{"formula": "near-interfacial C_i defect in the SiO2-on-4H-SiC(11-20) structure", "case": "0.7 Å into the amorphous SiO2 from interface 2, bonded to 1 C + 1 O at charge +2, bonded to 1 C + 1 O + 1 Si at charge -2", "xc": "HSE06 hybrid DFT", "remark": "one site in one model; shallow levels aren't counted", "stable charge with the Fermi level at the VBM of 4H-SiC [e]": 2, "stable charge with the Fermi level at the CBM of 4H-SiC [e]": -1}